Computed values

two-dimensional WS$_2$ monolayer, one impact of a neutral 5 eV Cl atom, normal incidence, impact parameter 0.49 Å to a topmost S and 1.42 Å to W at 1.6 Å below the top, T = 0 K | r²SCAN molecular dynamics (remark: not checked against measurements; one trajectory, not a mean) | exit energy of the reflected Cl 1.33 eV | scattered Cl energy normalized to its incident energy 26.7 % | polar exit angle θ$_f$ of scattered Cl, measured from the normal 14 ° | angle through which the reflected Cl projectile is deflected from its original direction 166 °